Q: What does HSE06 (relaxed in HSE06) give for chlorine interstitial (Cl_i) in a-InGaZnO$_4$ quenched at a rate of 3 K/ps (at a site where it relaxes in charge state -1 to a chloride ion with one Cl–Ga bond of 2.47 Å and two Cl–Zn bonds of 2.79 and 2.81 Å, Fermi level at the CBM, relative to ½Cl$_2$) (remark: a learned potential made the glass; not checked against measurements; one site in one model)?
A: The formation energy (charge -1) is -0.25 eV.

Q: What does r²SCAN ΔSCF on r²SCAN+rVV10 geometries give for a C atom (in C2H6N; bonded to 3 H and N; one of 2 alike) of the adsorbed product of the step Hf(NMe2)4 → Hf(NMe2)3* + NMe2* on bare (100) face of TiN (coverage 0.86 × 10¹⁴ cm⁻²) (remark: not checked against measurements; the program warned about the relaxation's electronic state; the product may have lower forms)?
A: The initial-state part of the C 1s shift (relative to C bonded to 3 H and N in gaseous Hf(NMe2)4, after adding the adsorbate-free surface's work function) is -0.11 eV.

Q: What does rev-vdW-DF2 give for AlBr$_2$Cl on Al-terminated Al$_3$Ti(110) (remark: this method missed its lab check on binding energies)?
A: The harmonic free energy of adsorption at 10 Pa (200 °C) is -0.83 eV, the harmonic free energy of adsorption at 10 Pa (300 °C) is -0.57 eV and the harmonic free energy of adsorption at 10 Pa (400 °C) is -0.31 eV.

Task: estimate the scalar-relativistic MP2 result for a two-atom system of uncharged Zr and Te in free space (different orbitals for different spins, lowest state found) (remark: unlike r2SCAN's).
Answer: net number of unpaired spins (1.2 Å apart) 0.00, net number of unpaired spins (1.3 Å apart) 0.00, net number of unpaired spins (1.8 Å apart) 0.00, net number of unpaired spins (2 Å apart) 0.00 and net number of unpaired spins (2.2 Å apart) 0.00

Task: estimate the r²SCAN+rVV10 result for polar orthorhombic (Pca21) Hf0.5Zr0.5O2 with Ge on 6.25% of the cation sites and uncompensated vacancies on 1.56% of the O sites (stress-free, one quasi-random Hf15Zr15Ge2O63 cell, single domain, axis 1 the long one and 3 along the polarization as counted from fluorite) (remark: not checked against measurements).
Answer: piezoelectric constant d33 -2.9 pm/V, piezoelectric constant d31 -3.2 pm/V, piezoelectric constant d32 -2.4 pm/V, piezoelectric constant d15 -6.4 pm/V, piezoelectric constant d24 10.1 pm/V and piezoelectric constant d33,f of a clamped film (along c) -4.54 pm/V

Task: estimate the r²SCAN+rVV10 result for tetragonal P42/nmc HfO$_2$ with Ce substituting 6.25% of the cations (coherent with the (001) plane of the polar phase at 0% biaxial strain, in its own most stable orientation, one SQS supercell (Hf$_{30}$Ce$_2$O$_{64}$)) (remark: not checked against measurements).
Answer: shortest edge of the pseudocubic cell 5.046 Å, middle edge of the pseudocubic cell 5.071 Å and longest edge of the pseudocubic cell 5.252 Å

Q: What does TASK on r²SCAN geometries give for 3C-SiC (F-43m) with Te on 3.7% of the Si sites (1.8×10²¹ cm⁻³) (periodic array of neutral dopants, at the undoped r2SCAN lattice, site symmetry -43m, no spin-orbit coupling) (remark: not checked against measurements; another form is close in energy, and other methods may prefer it)?
A: The shift of the valence band edge on doping (aligned at the host's cores) is -0.122 eV, the spectral weight kept by the valence band edge is 98 %, the share of the valence band edge on Te is 0.8 %, the shift of the conduction band edge on doping (aligned at the host's cores) is -0.326 eV, the spectral weight kept by the conduction band edge is 97 % and the share of the conduction band edge on Te is 14 %.

Task: estimate the r²SCAN+rVV10 result for wurtzite GaN with Zn on 25% of the cation sites and Nb on 12.5% of the cation sites (stress-free, one quasi-random Ga30Zn12Nb6N48 cell).
Answer: mean Born effective charge of N (perpendicular to c) -2.72 e and mean Born effective charge of N (along c) -2.91 e